{"formula": "interstitial O at the Σ5 (310)[001] symmetric tilt grain boundary in fluorite CoSi2", "case": "1.12 solute atoms per nm²", "xc": "r²SCAN + Landauer transport", "remark": "this method missed its lab check on pure metals' clean boundaries; a lower structure may exist; may not be converged", "increase in resistance-area product over the clean boundary [fΩ m²]": -0.050, "resistance-area product [fΩ m²]": 2.31, "mean electron reflection probability [%]": 64.7, "ballistic Landauer conductance per unit area [×10¹⁵ S/m²]": 0.2807}
{"formula": "Cl replacing Ni at a (011) twin boundary in NiSi (MnP-type)", "case": "3.01 solute atoms per nm²", "xc": "LAK + Landauer transport", "remark": "the same calculation in r2SCAN missed its lab check on pure metals' clean boundaries; may not be converged", "increase in resistance-area product over the clean boundary [fΩ m²]": 0.76, "resistance-area product [fΩ m²]": 2.65, "mean electron reflection probability [%]": 59.7, "ballistic Landauer conductance per unit area [×10¹⁵ S/m²]": 0.2253}
{"formula": "(101)[010] symmetric tilt grain boundary in θ-CuAl2 doped with interstitial fluorine", "case": "1.08 solute atoms per nm²", "xc": "r²SCAN + Landauer transport", "remark": "this method missed its lab check on pure metals' clean boundaries; a lower structure of the clean boundary exists; may not be converged", "increase in resistance-area product over the clean boundary [fΩ m²]": 0.095, "resistance-area product [fΩ m²]": 0.764, "mean electron reflection probability [%]": 42.7, "ballistic Landauer conductance per unit area [×10¹⁵ S/m²]": 0.5594}
{"formula": "Ti at the Σ3(112)[1-10] symmetric tilt GB in fcc Cu", "case": "substituting for Cu, 6.39 solute atoms per nm²", "xc": "PBEsol + Landauer transport", "remark": "the same calculation in r2SCAN missed its lab check on pure metals' clean boundaries; the solute changed the boundary's structure; may not be converged", "increase in resistance-area product over the clean boundary [fΩ m²]": 0.446, "resistance-area product [fΩ m²]": 0.550, "mean electron reflection probability [%]": 38.3, "ballistic Landauer conductance per unit area [×10¹⁵ S/m²]": 0.6965}
{"formula": "S at the Σ3(112)[1-10] symmetric tilt GB in fcc Rh", "case": "interstitial, 1.41 solute atoms per nm²", "xc": "r²SCAN + Landauer transport", "remark": "this method missed its lab check on pure metals' clean boundaries; may not be converged", "increase in resistance-area product over the clean boundary [fΩ m²]": -0.006, "resistance-area product [fΩ m²]": 0.362, "mean electron reflection probability [%]": 45.5, "ballistic Landauer conductance per unit area [×10¹⁵ S/m²]": 1.259}
{"formula": "Mg substituting for Al at the Σ3 (112)[1-10] symmetric tilt grain boundary in CsCl-type RuAl", "case": "1.15 solute atoms per nm²", "xc": "PBEsol + Landauer transport", "remark": "the same calculation in r2SCAN missed its lab check on pure metals' clean boundaries; may not be converged", "increase in resistance-area product over the clean boundary [fΩ m²]": 0.021, "resistance-area product [fΩ m²]": 0.643, "mean electron reflection probability [%]": 46.7, "ballistic Landauer conductance per unit area [×10¹⁵ S/m²]": 0.7271}
{"formula": "interstitial B at the Σ7 (321)[-111] symmetric tilt grain boundary in CsCl-type NiAl", "case": "3.26 solute atoms per nm²", "xc": "r²SCAN + Landauer transport", "remark": "this method missed its lab check on pure metals' clean boundaries; may not be converged", "increase in resistance-area product over the clean boundary [fΩ m²]": -0.072, "resistance-area product [fΩ m²]": 0.667, "mean electron reflection probability [%]": 41.2, "ballistic Landauer conductance per unit area [×10¹⁵ S/m²]": 0.6166}
{"formula": "H at the Σ7 STGB (boundary plane (21-30), tilt axis [0001]) in hcp Ru", "case": "interstitial, 1.64 solute atoms per nm²", "xc": "PBEsol + Landauer transport", "remark": "the same calculation in r2SCAN missed its lab check on pure metals' clean boundaries", "increase in resistance-area product over the clean boundary [fΩ m²]": -0.001, "resistance-area product [fΩ m²]": 0.579, "mean electron reflection probability [%]": 45.8, "ballistic Landauer conductance per unit area [×10¹⁵ S/m²]": 0.7908}
{"formula": "aluminum impurity at the Σ5 (210)[001] symmetric tilt boundary in fcc iridium", "case": "substituting for Ir, 3.03 solute atoms per nm²", "xc": "LAK + Landauer transport", "remark": "the same calculation in r2SCAN missed its lab check on pure metals' clean boundaries; may not be converged", "increase in resistance-area product over the clean boundary [fΩ m²]": 0.353, "resistance-area product [fΩ m²]": 0.837, "mean electron reflection probability [%]": 62.8, "ballistic Landauer conductance per unit area [×10¹⁵ S/m²]": 0.7502}
{"formula": "C at the Σ13 (431)[-111] symmetric tilt grain boundary in bcc Mo", "case": "interstitial, 3.95 solute atoms per nm²", "xc": "PBEsol + Landauer transport", "remark": "the same calculation in r2SCAN missed its lab check on pure metals' clean boundaries; the solute changed the boundary's structure; may not be converged", "increase in resistance-area product over the clean boundary [fΩ m²]": 0.035, "resistance-area product [fΩ m²]": 0.806, "mean electron reflection probability [%]": 49.7, "ballistic Landauer conductance per unit area [×10¹⁵ S/m²]": 0.6163}
{"formula": "interstitial F at the Σ11 (113)[1-10] symmetric tilt grain boundary in L12 Al3Sc", "case": "0.9 solute atoms per nm²", "xc": "PBEsol + Landauer transport", "remark": "the same calculation in r2SCAN missed its lab check on pure metals' clean boundaries; may not be converged", "increase in resistance-area product over the clean boundary [fΩ m²]": -0.16, "resistance-area product [fΩ m²]": 1.56, "mean electron reflection probability [%]": 47.2, "ballistic Landauer conductance per unit area [×10¹⁵ S/m²]": 0.3033}
{"formula": "S on Ti sites of the (011) twin boundary in the C54 polymorph of TiSi2", "case": "0.88 solute atoms per nm², with a the shortest axis and c the longest", "xc": "PBEsol + Landauer transport", "remark": "the same calculation in r2SCAN missed its lab check on pure metals' clean boundaries; may not be converged", "increase in resistance-area product over the clean boundary [fΩ m²]": 0.335, "resistance-area product [fΩ m²]": 1.12, "mean electron reflection probability [%]": 40.6, "ballistic Landauer conductance per unit area [×10¹⁵ S/m²]": 0.3633}